r²SCAN run on monoclinic Na3Ce2YS6 [C2/m] finished: local magnetic moment on Ce = 0.99 μ_B
r²SCAN run on Ba2CaAsO6 [Fm-3m] finished: local magnetic moment on O = 0.16 μ_B
r2SCAN+U run on monoclinic Ca2CrZrO6 [P21/c] finished: local magnetic moment on Cr = 1.70 μ_B
r²SCAN run on Pt2NiAl [P4/mmm] finished: local magnetic moment on Pt = 0.14 μ_B, local magnetic moment on Ni = 0.69 μ_B
r2SCAN+U run on Mg30NiNbO32 [P4/mmm] finished: local magnetic moment on Ni = -1.69 μ_B, local magnetic moment on Nb = 1.43 μ_B
r²SCAN run on V3Fe3C [Fd-3m] finished: local magnetic moment on V = -0.60 μ_B, local magnetic moment on C = 0.10 μ_B
r2SCAN+rVV10 run on TlPuGe2Br8 [P-1] finished: local magnetic moment on Pu = 4.80 μ_B
r2SCAN+U run on tetragonal ScCrTaO6 [P42nm] finished: local magnetic moment on Cr = 1.78 μ_B
r2SCAN+rVV10 run on monoclinic C12H12CuN4O4 [C2/c] finished: local magnetic moment on Cu = 0.67 μ_B
r2SCAN+rVV10 run on monoclinic Na2Y2PaS6 [C2/m] finished: local magnetic moment on Pa = 0.90 μ_B
r2SCAN+U run on monoclinic CsBa2PuO6 [P21/c] finished: local magnetic moment on Pu = 1.26 μ_B
r²SCAN run on tetragonal Ni6RhPd [P4/mmm] finished: local magnetic moment on Rh = 0.89 μ_B, local magnetic moment on Pd = 0.26 μ_B